Simulation summary

DFT-r2SCAN gives HgZn₂Se₃ (No. 9) a shear modulus G of 23 GPa and a tensile modulus of 62 GPa.
DFT-r2SCAN predicts that BaSrMgWN₄ (No. 11) has a volume per atom of 16.2 Å3/atom.
DFT-r2SCAN gives the (100) surface of YZr5N4 (C2/m) an E_surf of 1.51 J m⁻².
r²SCAN+rVV10 gives CsRb₂TaTe₄ (No. 62) a bulk elastic modulus of 14 GPa.